First-principles data

When a C atom (bonded to H, 2 C and Ru; one of 5 alike) of intact adsorbed RuCp2 on bare Co(0001) (coverage 1.19 per nm²) is calculated with r2SCAN ΔSCF on r2SCAN+rVV10 geometries (remark: its lab check passed, but had no case like this; partly dissociated, with a bond stretched by over 18%; at best metastable, as a reacted form is lower), the core-level C 1s binding energy (from the Fermi level, calibrated to one measured line) is 284.66 eV.
We ran LAK on r2SCAN geometries on an O atom (bonded to 1 In and 3 Zn; 3.86 Å from the defect) at interstitial H (charge -1; as H on metal; nearest metals Zn at 1.7 Å, In at 2.0 Å, Zn at 2.7 Å, In at 2.8 Å and Zn at 2.9 Å) in amorphous In-Zn oxide (In:Zn = 1:2) (remark: such values missed their lab check; a learned potential made the glass; usually not the lowest form at this charge; includes a lasting rearrangement of the glass) and found that its quadrupole coupling C_Q of ¹⁷O is 1.31 MHz.
When an O atom (bonded to 3 In and 1 Zn; 3.99 Å from the defect) at an O vacancy (charge 0; the missing O was bonded to 3 In; nearest metals In at 1.8 Å, In at 1.9 Å, In at 2.2 Å, Zn at 3.4 Å and Zn at 3.5 Å) in amorphous In-Zn oxide (In:Zn = 5:1) is calculated with LAK on r2SCAN geometries (remark: such values missed their lab check; a learned potential made the glass; it may ionize in a larger cell; includes a lasting rearrangement of the glass; the sign means little, as η is near 1), the quadrupole coupling C_Q of ¹⁷O is -2.57 MHz.
We ran r2SCAN on HSE06 geometries on the Hf–Hf complex (Hf_Si–Hf_Si) in alpha-quartz silica in P3221 (charge -1, spin 1/2, about C1 symmetry, nucleus: Si with 4 O at 1.58 to 1.63 Å, 5.15 Å from the atom with the most spin) and found that its net spin on the atom (in its Voronoi cell) is 0.005 electrons.
We ran r2SCAN on HSE06 geometries on vanadium incorporated on the Si sublattice adjacent to Be incorporated on the Si sublattice in 4H-silicon carbide (4H polytype, charge -2, spin 1/2, on the hexagonal site of Si and the quasi-cubic site of Si, about Cs symmetry, nucleus: Si with 4 C at 1.87 to 1.91 Å, 3.21 Å from the atom with the most spin, mean of 2 alike) (remark: the isotropic part lacks core polarization) and found that its isotropic ²⁹Si hyperfine coupling a is -30.2 MHz and its axial ²⁹Si hyperfine coupling b (A∥ = a + 2b) is -1.51 MHz.
We ran rev-vdW-DF2//r2SCAN+rVV10 on the etch step *Zn + *OH + HI(g) → *Zn-I + H2O(g) (HI turning OH into H2O) on hydroxylated wurtzite ZnO(10-10), with 3.0 terminal OH, 3.0 bridging OH and 3.0 H2O per nm² (1.34 nm² surface cell) (remark: not checked against measurements) and found that its adsorption energy before reaction (negative if bound) is -0.20 eV, its reaction energy (from the separated reactants to the separated products) is -1.01 eV, its reaction energy (from the separated reactants to the adsorbed products, before desorption) is -1.04 eV and its desorption energy of the gaseous product is 0.03 eV.
We ran DFT (LDA) on polar orthorhombic HfO2 (space group 29) with cation-site Gd at 6.25% and compensating O vacancies on 1.56% of the O sublattice (-1% biaxially strained (001) film, disorder represented by a single Hf30Gd2O63 SQS, concerted polarization flip along the tetragonal pathway) (remark: not checked against measurements; the tetragonal structure is distorted) and found that its switching barrier is 64.9 meV per formula unit, its energy of the reversed state relative to the start, with the dopants left in place is 22.9 meV per formula unit and its spontaneous polarization (half the charge switched along c) is 53.7 μC/cm².
We ran HSE06 ΔSCF on an O atom (bonded to 2 Si at 1.63 to 1.64 Å with an angle of 149°; 1.6 Å from the defect's centre; 0.7 Å into the Si from the interface) at a Si dangling bond (backed by two Si and one O) (charge 0; spin moment 1 μB; 1.3 Å into the Si from the interface) in a stack of SiO2 on Si(001) (remark: atoms' shifts narrowly missed their lab check; one small model of the interface; the mean of any spin-split line) and found that its core-level O 1s binding-energy shift (relative to the same atom without the defect) is -0.08 eV.
When an In atom (with a share of the trapped electrons; neighbours O at 2.13, 2.15, 2.18 and 2.20 Å; nearest metal In at 2.77 Å; 2.04 Å from the defect) at an O vacancy with one H 2.6 Å away (charge -1; as H on metal; the missing O was bonded to 3 In; the metals nearest to the vacant site are In at 1.5 Å, In at 2.0 Å, In at 2.3 Å, Ga at 3.1 Å and Zn at 3.2 Å) in amorphous phase of In-Ga-Zn-O with 2:3:1 cation stoichiometry is calculated with LAK on r2SCAN geometries (remark: such values missed their lab check, which had only other elements; a learned potential made the glass; metals trap two of the electrons, and in HSE06 such forms are almost never as stable as charge +1), the quadrupole coupling C_Q of ¹¹⁵In is 181 MHz and the field-gradient asymmetry η is 0.36.
We ran optB88-vdW//rev-vdW-DF2 on the reaction Rh(CH2CHCHCH2)(Cp)* → Rh(Cp)* + CH2CHCHCH2* on Rh(211) precovered with 1.7 (Cp) per nm² (surface cell area 1.78 nm²) (remark: the same calculation in rev-vdW-DF2 missed its lab check on clean surfaces' barriers; the layer rearranges into a higher form than its reference, and a lower one may exist; the search may have missed a lower arrangement of the layer) and found that its activation barrier from the adsorbed reactant is 0.39 eV, its energy of the transition state relative to the gas-phase reactant is -2.33 eV and its energy of the transition state less that on the clean surface, both relative to the gas is 1.37 eV.
When interstitial gallium near the interface between amorphous SiO2 and amorphous InGaZnO4 in model 2 (7.0 Å into the amorphous InGaZnO4 from interface 2, bonded to 4 O at charge +3, Fermi level at the VBM of amorphous InGaZnO4, against α-Ga) is calculated with hybrid DFT (HSE06) (remark: one site in one model; includes a wider rearrangement of the stack; the defect moves or rebonds away from this site; not converged with the cell's size; a hybrid's energy for a metal is a doubtful reference; not checked against measurements), the formation energy (charge +3) is -7.71 eV.
We ran ωB97M-V//r2SCAN+rVV10 on the etch reaction PbF2(s) + 2 HBr(g) → PbBr2(g) + 2 HF(g) of PbF2 bulk in Fm-3m (remark: only r2SCAN+rVV10 has a lab check's verdict) and found that its overall reaction energy per atom removed is 1.31 eV.
When interstitial Cl (1.5 Å into the orthorhombic Hf0.5Zr0.5O2 from the electrode's outer plane that the polarization points towards; nearest its centre are Cl at 0.0 Å, Ti at 2.4 Å and Ti at 2.5 Å) in a stack of orthorhombic Hf0.5Zr0.5O2 between TiN(111) electrodes with 5.6 more O per nm² is calculated with PBEsol on r2SCAN geometries (remark: atoms' shifts narrowly missed their lab check; one small model of the interface; the oxide has a head-to-head domain wall; includes a wider rearrangement of the stack; atoms move off their sites), the initial-state Ti 2p binding-energy shift caused by the defect (one atom 2.4 Å from the defect's centre) is -0.32 eV, the initial-state Ti 2p binding-energy shift caused by the defect (one atom 2.5 Å from the defect's centre, the lower in value of 2 sorts there) is -0.39 eV, the initial-state Ti 2p binding-energy shift caused by the defect (one atom 2.5 Å from the defect's centre, the higher in value of 2 sorts there) is -0.29 eV, the initial-state Hf 4f binding-energy shift caused by the defect (mean over 2 atoms 2.6 Å from the defect's centre) is 0.01 eV, the initial-state O 1s binding-energy shift caused by the defect (one atom 2.7 Å from the defect's centre, the lower in value of 2 sorts there) is -0.01 eV and the initial-state O 1s binding-energy shift caused by the defect (one atom 2.7 Å from the defect's centre, the higher in value of 2 sorts there) is 0.10 eV.
We ran LDA + Kubo-Greenwood on PBEsol geometries on a random distribution of Mg on the W sublattice of cubic tungsten (W) in Im-3m (6.0 defects per 100 lattice sites, static lattice, directionally averaged) (remark: spin-orbit coupling, which is left out, would probably raise it) and found that its residual resistivity is 41.9 μΩ cm and its residual resistivity per defect concentration is 7.0 μΩ cm per % of sites.
When a (Ga2Al)≡N• dangling bond near the Si3N4/polar Al0.25Ga0.75N interfaces (0.9 Å into the Al0.25Ga0.75N from interface 2, the N face, (000-1), of Al0.25Ga0.75N against Si3N4, total charge 0, reaction: N• + H2 → N-H + H) is calculated with DFT (r2SCAN) (remark: one path at one site in one model; not checked against measurements), the reaction energy from separated reactants to separated products is -0.14 eV.
When a single Mg adatom on Ru(0001), with a full layer of H in fcc hollows (unreacted with the surface) is calculated with RPBE (remark: the same calculation in r2SCAN+rVV10 missed its lab check), the binding energy against the free atom (positive if bound) is 0.89 eV.